Simulation summary

[PBE] NbYO2Se2 in P-4m2: density = 5.346 g/cm³, mean distance to the nearest neighbour = 2.378 Å, lattice constant a = 4.171 Å, lattice constant c = 6.638 Å, mean distance from the Se site to its 2 nearest neighbours = 2.419 Å
[PBE] ordered In0.5Al0.5N in I-42d: density = 5.401 g/cm³, mean distance to the nearest neighbour = 1.980 Å, lattice constant a = 4.745 Å, lattice constant c = 9.276 Å, shortest distance from In to another atom = 2.184 Å
[PBE] ordered In0.25Ga0.25Sc0.5N in P3m1: density = 4.825 g/cm³, mean distance to the nearest neighbour = 2.065 Å, lattice constant a = 3.482 Å, lattice constant c = 10.83 Å, mean distance from the Sc site to its 4 nearest neighbours = 2.098 Å
[PBEsol] Cr2MnO4 in C2/m: density = 5.117 g/cm³, mean distance to the nearest neighbour = 1.972 Å, lattice constant a = 10.87 Å, lattice constant b = 2.949 Å, lattice constant c = 5.024 Å, β of the conventional cell = 116.1 ° [experimental value: Cr2MnO4 (cubic, Fd-3m): density = 4.97 g/cm³ (293 K)]
[PBE] SnPbO3 in P4mm (remark: doubtful): density = 8.763 g/cm³, mean distance to the nearest neighbour = 2.156 Å, lattice constant c = 4.174 Å, mean distance from the Sn site to its 6 nearest neighbours = 2.079 Å [experimental value: SnPbO3 (phase not stated): density = 8.1 g/cm³]
[PBE] Nb2TaHfN4 in P3m1, P3m1 configuration, 20% heteroatomic pairs: density = 11.38 g/cm³, mean distance to the nearest neighbour = 2.215 Å
[rev-vdW-DF2] GeBi4Te7 in P-3m1: density = 7.476 g/cm³, mean distance to the nearest neighbour = 3.082 Å, lattice constant a = 4.389 Å, lattice constant c = 23.99 Å, mean distance from the Bi site to its 6 nearest neighbours = 3.176 Å [experimental value: density = 7.61 g/cm³ (hexagonal), a = 4.36 Å (GeSb4Te7 type, trigonal)]
[rev-vdW-DF2] InB2N3 in P6_3/mcm: density = 4.053 g/cm³, mean distance to the nearest neighbour = 1.566 Å, lattice constant a = 4.895 Å, lattice constant c = 7.046 Å, mean distance from the In site to its 3 nearest neighbours = 2.031 Å